Simulation summary

At the PBEsol level, the (11-20) surface of 6R-CaGe2 (space group R-3m) (8.0 Å film) (remark: doubtful) shows a work function Φ of 3.70 eV.
According to r2SCAN, cubic Li2AuGa(110) surface (space group #216) (slab thickness = 4.4 Å) has a work function Φ of 3.12 eV.
According to PBEsol, tetragonal SrCu2Sb2(100) surface (space group #129) (slab thickness = 9.1 Å) has a work function Φ of 4.07 eV.
At the r2SCAN level, fluorite-type nickel disilicide(110) surface (slab thickness = 7.6 Å) shows a work function Φ of 4.61 eV. When NiSi2 (Fm-3m) is measured, the work function is 5.03 eV.
At the WC level, the (001) surface of WGe2 (space group I4/mmm) (16.4 Å film) shows a work function Φ of 4.55 eV.
According to PBEsol, orthorhombic Ru2Si(001) surface (space group #62) (slab thickness = 3.7 Å) has a work function Φ of 4.57 eV.
At the PBEsol level, hcp cobalt(0001) surface (space group #194) (slab thickness = 15.9 Å) shows a work function Φ of 5.15 eV. Experimentally, it has a work function of 5.2 eV (single crystal, (0001) face, angle-resolved photoemission).
According to rev-vdW-DF2, a film with its surfaces parallel to the (11-20) planes of barium disilicide (approx. thickness 10 Å, Y instead of the outermost Ba) has a work function Φ of 4.54 eV.